{"formula": "Si: the Si(001) surface with 1 As, 1 P and 4 H added, structure e28d6a", "xc": "r2SCAN", "E − E_initial [eV]": -4.52}
{"formula": "HfO2: polar orthorhombic HfO2 with 1 Sr and 2 H added, and 1 Hf and 1 O removed, in charge state +1, structure 6f47f4", "xc": "r2SCAN", "E − E_initial [eV]": -0.08}
{"formula": "TiN: the TiN(001) surface with 2 Al added and 1 N removed, structure 6ca92e", "xc": "PBEsol", "E − E_initial [eV]": 0.19}
{"formula": "SiC: 4H-SiC with 2 C added, structure f4bc42", "xc": "r2SCAN", "E − E_initial [eV]": -5.18}
{"formula": "MoS2: monolayer MoS2 with 2 O and 2 H added, and 2 S removed, structure 515a24", "xc": "PBEsol", "E − E_initial [eV]": -2.36}
{"formula": "GaN: GaN with 2 Mg, 1 O and 2 H added, and 2 Ga and 1 N removed, in charge state −1, structure 9b05ce", "xc": "PBEsol", "E − E_initial [eV]": -1.28}
{"formula": "AlN: AlN with 1 Sc and 2 H added, and 1 Al removed, in charge state +2, structure cb8990", "xc": "r2SCAN", "E − E_initial [eV]": -0.51}